Calculated properties

alpha-Al2O3 in R-3c, interstitial W, net spin 1 μB at charge +3 and 2 μB at charge +2, in a metastable form at charge +3
functional: HISS
remark: one charge is never the lowest (negative U); the same atoms are lower as another defect; this method missed its lab check
triple donor level (3+/2+) above E_v: 3.80 eV
triple donor level (3+/2+) below E_c: 5.65 eV

α-cristobalite SiO2(101) with a single-silanol density of 4.9 nm⁻², band of the rock of CH3 bonded to Si (the highest in wavenumber of 3 such; 3 modes per cell) at the reacting site before the step O-SiMe3* + HfCl4 → O-HfCl3* + SiMe3Cl (earlier: SiMe3(NMe2) binds at O-H and loses NMe2 as HNMe2), 1.6 nm² cell
functional: r2SCAN+rVV10
contribution of the assigned motion to the band: 68 %

quartz-type GeO2, (Hf_Ge–P_Ge) defect complex, charge +1, C1 symmetry, local vibrational mode: the highest of 9, mainly a stretch of O-P
functional: r2SCAN
modal KE fraction (O neighbour, 1.52 Å from defect P): 0.48
mode kinetic energy fraction on the defect P: 0.34
modal KE fraction (O neighbour, 1.53 Å from defect P): 0.10
angle between the c axis and the displacement of the defect P atom: 64 degrees

ZrHfO4 in Pc, #7, (Al_Zr–La_Zr) defect complex, polar orthorhombic phase, Hf and Zr in alternate (001) planes, charge -1, spin 1/2, about C1 symmetry, nucleus: Hf with 7 O at 2.05 to 2.21 Å, 2.21 Å from the atom with the most spin
functional: DD-PBE0 on HSE06 geometries
remark: this charge is never the stable one
net unpaired spin inside the atomic Voronoi polyhedron: -0.013 electrons

amorphous 1:1:2 indium-gallium-zinc oxide, O atom (neighbours Zn at 1.99 Å (which has 5 O), In at 2.15 Å (6 O), In at 2.16 Å (5 O); 3.19 Å from the defect) at an O vacancy with one H 3.6 Å away (charge 0; as H on metal; the missing O was bonded to 1 In, 1 Ga and 2 Zn; the metals nearest to the vacant site are In at 2.0 Å, In at 2.0 Å, Zn at 2.1 Å, Ga at 2.6 Å and Zn at 3.3 Å)
functional: r2SCAN
remark: not checked against measurements; a learned potential made the glass; it may ionize in a larger cell; this form is never the stable one in HSE06
isotropic component of the ¹⁷O hyperfine tensor: -44.2 MHz
smallest-magnitude ¹⁷O A-tensor principal component: -37.3 MHz
intermediate-magnitude ¹⁷O A-tensor principal component: -37.4 MHz
¹⁷O HFC tensor principal value of greatest magnitude: -57.9 MHz

dissociation of [Hg(NO3)(H2O)5]⁺ into [Hg(NO3)(OH)(H2O)2], 2 H2O and H⁺ in aqueous solution, ligand, in any protonation state: nitrate
functional: DLPNO-CCSD(T)/CBS//B3LYP-D4 plus ωB97M-V/SMD solvation with no outer waters and a literature proton hydration energy
remark: the same calculation in ωB97M-V/SMD missed its lab check; the method's mean absolute error on like measurements is 4.4 log units
negative base-10 logarithm of the acid dissociation constant at 25 °C: -5.3

the reaction Zr(CH3O)(MeCp)2(CH3)* → Zr(CH3O)(MeCp)(CH3)* + (MeCp)* on Si-terminated ZrSi2(021) (axes c < a < b)
functional: optB88-vdW//rev-vdW-DF2
remark: this method puts whole depositions too far uphill
reaction energy E_rxn, non-interacting separate adsorbates: -0.62 eV

zinc-blende GaAs in F-43m, Te on As's site next to interstitial H, charge 0, C3v symmetry, local vibrational mode: the highest of 2, mainly a stretch of Ga-H
functional: r2SCAN
remark: the neighbours' giving way would lower it by roughly 1%
1D anharmonic fundamental frequency along this mode: 1643 cm^-1
first-overtone band position including anharmonicity: 3226 cm^-1
anharmonic fundamental ν_01 after H → D isotopic substitution: 1180 cm^-1
ν(H)/ν(D) (anharmonic): 1.392
relative anharmonic correction to the harmonic frequency: -3.6 %